DFT results

[time-dependent r2SCAN] Eu2Os2B2C [C2/m]: main peak position of the TDDFT energy-loss function = 31.7 eV
[r²SCAN] hafnium disulphide (HfS2) [P-3m1, No. 164]: net spin moment = 0.00 μ_B/atom
[r²SCAN] BaBPO5 [P3221]: calculated bandgap = 6.40 eV
[r2SCAN+U] alpha-cobalt(II) sulfate: net spin moment = 0.00 μ_B/atom
[HSE06] tin(IV) sulfide (SnS2) [Fdd2, No. 43]: calculated Eg^dir = 3.20 eV [expt.: SnS2 (CdI2 type, P-3m1): smallest direct gap = 2.88 eV (single crystal, forbidden direct transitions, optical absorption)]
[r²SCAN] diplatinum silicide (Pt2Si) [P-62m, No. 189]: calculated bandgap = 0.00 eV
[r²SCAN] Gd3InO6 [R-3, No. 148]: largest site-resolved magnetic moment = 6.85 Bohr magnetons, saturation magnetization = 0.00 T, energy change from FM to the most stable non-FM ordering = -4 meV per magnetic atom
[HSE06] MgZnS2 [I-42d]: calculated Eg^dir = 3.88 eV, crystal density = 2.99 g cm⁻³, decomposition energy (negative if stable) = 19 meV atom⁻¹